Computed values

a Si vacancy near the interface of nitrided SiO2 on the polar faces of 4H-SiC, 3.2 Å into the 4H-SiC from interface 1, the Si face, (0001), of 4H-SiC against nitrided SiO2, at a site bonded to 4 C by DFT-HSE06 (remark: one site in one model; one charge is only metastable; this method missed its lab check) -> E(-3/-4) − E_V in terms of the 4H-SiC valence band edge 3.24 eV, energy of the 4H-SiC CBM above the -3/-4 transition level -0.11 eV, E(-3/-4) − E_V, with E_V of amorphous SiO₂ 5.76 eV, conduction band minimum of amorphous SiO₂ minus the (-3/-4) charge transition level 1.71 eV